Computed values

LaScO3/PbZrO3 on PbSnO3(001); a dielectric-dependent hybrid+SOC (remark: this method failed a lab check: barrier for electrons); electron barrier from the first layer into the second: -1.824 eV
Fm-3m GeTe(100) on F-43m ScPdSb(100); r2SCAN+rVV10 with HSE06 band edges; valence offset (film less substrate): -0.08 eV; conduction offset (film less substrate): -0.20 eV
GaP0.3125As0.6875/Ga0.6875In0.3125As heterojunction, (001) orientation, at the in-plane lattice constant of GaAs; HSE06+SOC; electron barrier from the first layer into the second: -0.455 eV; hole barrier from the first layer into the second: -0.217 eV; calculated first layer's gap: 1.550 eV; calculated second layer's gap: 0.878 eV
cubic CoSi2 (111) on tetragonal TiAl (101); r2SCAN+rVV10; work of separation: 3.32 J/m²; shortest distance across: 2.39 Å; contact potential: 0.84 eV
hexagonal Cr2AlC (10-10) on orthorhombic SrBi2Ta2O9 (110); r2SCAN+rVV10; shortest distance across: 1.82 Å; interface dipole: 0.83 eV
Ti5Si3 on Si(110), with segregated Sr; r2SCAN with HSE06 band edges (remark: this method failed its lab check); electron barrier: 0.19 eV; hole barrier: 0.93 eV
Hf contact to GaSb (001); r2SCAN with HSE06 band edges (remark: this method failed a lab check: a barrier's change between two contacts on one III–V crystal; this method failed a lab check: a barrier's change between two nitrides or other such compounds on Si or Ge); electron barrier: 0.31 eV; hole barrier: 0.23 eV
cubic CoAl (110) on β-Mo2N (100); r2SCAN+rVV10; work of separation: 3.51 J/m²; shortest distance across: 1.97 Å; contact potential: 0.98 eV